Calculated properties

Within r²SCAN, La2NiRu2 (space group Immm) is found to have an ε$_1$ at 633 nm of 5.4 and an imaginary permittivity ε″ at 633 nm of 31.